Calculated properties

With r2SCAN, we obtain for Ba2ScZn3Sn4 [P-4m2] an interband contribution to ε_2 at 0.5 eV of 41, an interband contribution to ε_2 at 0.75 eV of 18, an interband contribution to ε_2 at 1 eV of 13, an interband contribution to ε_2 at 1.25 eV of 17, an interband contribution to ε_2 at 1.5 eV of 20 and an interband contribution to ε_2 at 2 eV of 20.
With r2SCAN, we obtain for FeCoPt2 [No. 123] an interband contribution to ε_2 at 3 eV of 16 and an interband contribution to ε_2 at 5 eV of 6.9.
Calculations on Y3Mg3CuZnGa [P-6] with r2SCAN yield an interband contribution to ε_2 at 3 eV of 8.1 and an interband contribution to ε_2 at 5 eV of 6.9.
Calculations on Sc2CuAgSn2 [No. 156] with r2SCAN yield an interband contribution to ε_2 at 0.5 eV of 3.0, an interband contribution to ε_2 at 0.75 eV of 15, an interband contribution to ε_2 at 1 eV of 20, an interband contribution to ε_2 at 1.25 eV of 16, an interband contribution to ε_2 at 1.5 eV of 21 and an interband contribution to ε_2 at 2 eV of 28.
Calculations on WRhIr [P21/m] with r2SCAN yield an interband contribution to ε_2 at 0.5 eV of 68, an interband contribution to ε_2 at 0.75 eV of 54, an interband contribution to ε_2 at 1 eV of 49, an interband contribution to ε_2 at 1.25 eV of 46, an interband contribution to ε_2 at 1.5 eV of 36 and an interband contribution to ε_2 at 2 eV of 35.
Calculations on V4SiC2As [No. 187] with r2SCAN yield an interband contribution to ε_2 at 3 eV of 13 and an interband contribution to ε_2 at 5 eV of 13.
Calculations on ScTiAl2 [No. 123] with r2SCAN yield an interband contribution to ε_2 at 0.5 eV of 38, an interband contribution to ε_2 at 0.75 eV of 33, an interband contribution to ε_2 at 1 eV of 34, an interband contribution to ε_2 at 1.25 eV of 27, an interband contribution to ε_2 at 1.5 eV of 22 and an interband contribution to ε_2 at 2 eV of 17.
With r2SCAN, we obtain for Zr8Co2Pt [No. 12] an interband contribution to ε_2 at 3 eV of 18 and an interband contribution to ε_2 at 5 eV of 11.
With r2SCAN, we obtain for TiNbCu2Sn4 [No. 99] an interband contribution to ε_2 at 3 eV of 21 and an interband contribution to ε_2 at 5 eV of 13.
Calculations on LaMg6Sn6 [Immm] with r2SCAN yield an interband contribution to ε_2 at 3 eV of 20 and an interband contribution to ε_2 at 5 eV of 4.4.
With r2SCAN, we obtain for YScCuAg [No. 99] an interband contribution to ε_2 at 3 eV of 6.6 and an interband contribution to ε_2 at 5 eV of 7.0.
Calculations on La2PdAu4Ga3 [No. 115] with r2SCAN yield an interband contribution to ε_2 at 0.5 eV of 87, an interband contribution to ε_2 at 0.75 eV of 45, an interband contribution to ε_2 at 1 eV of 34, an interband contribution to ε_2 at 1.25 eV of 26, an interband contribution to ε_2 at 1.5 eV of 21 and an interband contribution to ε_2 at 2 eV of 13.